Computed values

optB88-vdW//rev-vdW-DF2 run on reaction IrCl(CO)* → IrCl* + CO* on Si-terminated IrSi(011) (axes b < a < c) precovered with 2.5 Cl per nm², 1.57 nm² cell (remark: the same calculation in rev-vdW-DF2 missed its lab check on clean surfaces' barriers) finished: reverse barrier referenced to the products adsorbed separately = 0.64 eV, change in apparent activation energy relative to the clean surface, both measured from the gas phase = 0.06 eV
r2SCAN+rVV10//rev-vdW-DF2 run on HCOOH(ads) → COOH(ads) + H(ads) on Mo(321) at a CO precoverage of 9.0 nm⁻², 1.11 nm² cell (remark: the same calculation in rev-vdW-DF2 missed its lab check on clean surfaces' barriers; the layer rearranges into a higher form than its reference, and a lower one may exist; the layer has a lower arrangement that the search missed; the search may have missed a lower arrangement of the layer) finished: reverse barrier referenced to the products adsorbed separately = 0.91 eV